DFT results

With DD-PBE0 on HSE06 geometries, we obtain for an O$_\text{C}$ center in 4H-silicon carbide (4H polytype, charge +1, spin 1/2, on the hexagonal site of C, about Cs symmetry, nucleus: C with 4 Si at 1.88 to 1.90 Å, 4.59 Å from the atom with the most spin, mean of 2 alike) an isotropic ¹³C hyperfine coupling constant of 18.8 MHz, a b(¹³C) (where A∥ = a + 2b) of 0.97 MHz and a site spin magnetisation (Voronoi-cell integration) of 0.012 electrons.